At the r²SCAN level, YAl (Cmcm) (no spin) shows a volume of 25.6 Å³ per atom. When Mg2SiO4 (Pnma) is measured, the formation enthalpy is -512.9 kcal/mol (forsterite, 298 K). According to r²SCAN, forsterite (magnesium orthosilicate) (Pnma, no. 62) has an E$_{form}$ of -3.09 eV per atom. At the MPB, on r2SCAN with the gap of HSE06 level, AgZn3GaS5 (P1) shows a short-wavelength limit of anomalous group-velocity dispersion in a waveguide of 714 nm. At the r²SCAN level, LaMg$_{2}$Bi$_{2}$ (P-3m1, no. 164) shows a median-to-maximum ratio of the plasma frequencies along the three principal axes of 1, a solar absorption efficiency of a flat surface of 59 %, a visible light transmittance of a film 10 nm thick of 29 %, a quasi-static Q$_{LSPR}$ (−ε$_{1}$/ε$_{2}$) at 633 nm of 0.00, a 633 nm reflectivity of 41 % and an absolute reflectance anisotropy between polarizations at 633 nm of 8 points. According to r²SCAN, BeCdSi$_{2}$P$_{4}$ (I-4, no. 82) has a volume of 18.9 Å³ per atom. At the phonons at Γ and the response to a field (r2SCAN+D4) level, As$_{2}$Te$_{2}$Se (R-3m, no. 166) (temperature: 600, carriers: holes, doping: 19) shows a static dielectric constant ε$_{s}$ (AMSET input) of 223.7 and an effective polar-optical-phonon (POP) energy of 22 meV. At the HSE06 level, Sr$_{3}$Al$_{2}$N$_{4}$ (Pnna, no. 52) shows a computed band gap E$_{g}$ of 3.01 eV. At the r2SCAN+U level, BaTm$_{2}$NiO$_{5}$ (Immm, no. 71) shows an E$_{form}$ of -3.20 eV per atom.